Calculated properties

At the DFT-PBEsol level, TaWCo₆ (Pmm2) (-1% biaxial strain in the (001) plane) shows a maximum first-shell W–neighbour separation r_max of 2.555 Å and an out-of-plane strain normal to (001) of 0.874 %.
At the DFT-r2SCAN level, W₂B₃ (Imm2) shows a maximum first-shell W–neighbour separation r_max of 2.410 Å.
At the DFT-r2SCAN level, W₂Mo₂NbCrC₆ (Cm) (-2.4% biaxial strain in the (001) plane) shows a maximum first-shell W–neighbour separation r_max of 2.165 Å and an out-of-plane strain normal to (001) of 1.698 %.
According to DFT-r2SCAN, WIrO₄ (Cmmm) (-1% biaxial strain in the (100) plane) has a maximum first-shell W–neighbour separation r_max of 1.998 Å and an out-of-plane strain normal to (100) of 0.532 %.
According to DFT-r2SCAN, NbWCN (Pm) (-1% biaxial strain in the (001) plane) has a maximum first-shell W–neighbour separation r_max of 2.102 Å and an out-of-plane strain normal to (001) of 0.767 %.
At the r²SCAN+D3(BJ) level, W2S3Se (Cm) (-1.2% biaxial strain in the (100) plane) shows a maximum first-shell W–neighbour separation r_max of 2.521 Å and an out-of-plane strain normal to (100) of 0.633 %.
According to DFT-r2SCAN, B19 WIr (Pmma) has a maximum first-shell W–neighbour separation r_max of 2.799 Å.
At the DFT-r2SCAN level, VWB₄ (Pmmm) (+2% uniaxial strain along [100]) shows a maximum first-shell W–neighbour separation r_max of 2.367 Å and an average Poisson strain of -0.467 %.